Computed values

At the PET-OMAD-S (machine-learned potential) level, PtSn₂HfS₈ [C2/m] shows a volume of 22 Å³/atom.

At the GGA-PBEsol level, Pb₃Au₂ [P6₃/mmc] (+1% biaxial strain in (0001), no Poisson relaxation) shows a calculated band gap of 0.0 eV.

At the TASK level, C7H5N3S6 [P-1] shows a hole mass (harmonic mean over directions) of 1.695 m_e.

At the r²SCAN level, Al₃Cu₆Eu₂Ba [C2/m] (biaxially strained by +1.2% in the (010) plane) shows a density of states within about 0.4 eV of the Fermi level of 1.250 states/eV per atom, a spin polarisation near the Fermi level of 63.32 % and a largest spin moment on one atom of 6.530 μB.

At the r²SCAN level, CuBS2 [I-42d] (-0.8% biaxial strain in the (100) plane) shows an energy relative to the unstrained cell of 1.131 meV/atom and a mean in-plane stress, positive in tension of -1.528 GPa.

According to r2SCAN+rVV10, Zn₂AuCdY₄ [Pmm2] (remark: doubtful: it includes the strain energy of another functional's geometry) has an energy of formation of -0.5 eV/atom.

According to r²SCAN, MgSnSTe [Amm2] has an energy of formation of -0.7 eV/atom.

According to SCAN, ilmenite-type magnesium metagermanate [R3̄] (remark: doubtful: it includes the strain energy of another functional's geometry) has an energy of formation of -2.4 eV/atom. When MgGeO3 (phase not stated) is measured, the formation enthalpy is -1208.3 kJ/mol (298 K).

At the LDA level, B2 FeRh shows a bulk modulus of 205 GPa.

At the MS-B86bl level, Fe₂TiSi₃ [Cmmm] shows a density of states within about 0.2 eV of the Fermi level of 0.632 states/eV per atom.

At the GGA-PBEsol level, LiCaLuF6 [P3] (+0.8% uniaxial strain along [1-100]) shows a volume of 11 Å³/atom.

According to r²SCAN, GaMn₄C₂As [P6̄m2] (at 3 GPa) has a lattice constant a of 2.966 Å, a lattice constant c of 11.76 Å, a density of 7.198 g/cm³, a mean distance to the nearest neighbour of 2.136 Å, a shortest distance from C to its first shell of neighbours of 1.983 Å and a longest distance from C to its first shell of neighbours of 2.013 Å.

At the GGA-PBEsol level, ordered Cs₂RbSb₀.₅P₀.₅ [P6̄m2] shows an energy of formation of -0.3 eV/atom.

At the LDA level, PdPt2NiGe2 [P3m1] shows a density of states within about 0.2 eV of the Fermi level of 0.385 states/eV per atom.

At the HSE06 level, ordered Y₂In₀.₅Ga₀.₅N [P6̄m2] shows a volume of 20 Å³/atom.

At the GGA-PBEsol level, MnCrW₂ [Fm3̄m] (lattice parameters set to Nb₂CrMn values) shows a net moment of 0.0 μB/atom.